Compound, Symmetry, System, Functional, Remark, "Equilibrium activation energy of diffusion by Sc vacancies, from its most stable site (Sc-rich) [eV]", "Equilibrium activation energy of diffusion by Al vacancies, from its most stable site (Sc-rich) [eV]", "Equilibrium activation energy of diffusion by Sc vacancies, from its most stable site (Al-rich) [eV]", "Equilibrium activation energy of diffusion by Al vacancies, from its most stable site (Al-rich) [eV]"
ScAl, "Pm-3m, no. 221", "yttrium impurity atoms dissolved, rich limits from the elemental reference phases or the onset of spontaneous vacancy formation, neglecting secondary compound phases", PBEsol on r2SCAN geometries, the same calculation in r2SCAN missed its lab check; this route is in doubt, 2.87, 3.55, 1.94, 6.35